Crystal & Space group & System & Theory & Result & observed \\
\hline
orthorhombic As$_4$Ba$_2$HfRh$_2$Ti & C222 & - & PET-OMAD-S (machine-learned potential) & bulk modulus 68 GPa & - \\
trigonal BaO$_6$PbW & P312 & - & LDA & mean electronic relative permittivity 4.994; long-wavelength refractive index (mean over directions) 2.235 & - \\
cubic NiSn & Pm$\bar{3}$m & - & r2SCAN & density 9.294 g/cm³; mean distance to the nearest neighbour 2.741 Å; lattice constant a 3.165 Å; mean distance from the Sn site to its 8 nearest neighbours 2.741 Å & - \\
monoclinic AlGa$_2$N$_2$Sb & Cm & - & PBEsol & volume 15 Å³/atom & - \\
orthorhombic Y$_2$O$_3$ (yttria) & Pbcn & at p = 5 GPa & r2SCAN & lowest optical phonon at the zone centre (negative if imaginary) 97.39 cm⁻¹; mean electronic relative permittivity 4.006; long-wavelength refractive index (mean over directions) 2.002 & Y2O3 (Ia-3) at ambient pressure: electronic permittivity = 3.64, refractive index = 1.92 (average index) \\
Pb2Zn2Se3Te & R3m & - & HSE06 & volume 32 Å³/atom & - \\
In3GaAs3Sb & Pmm2 & - & BEEF-vdW & volume 30 Å³/atom & - \\
CaRh3GaGe & P-6m2 & - & N12 & formation energy -0.7 eV/atom & - \\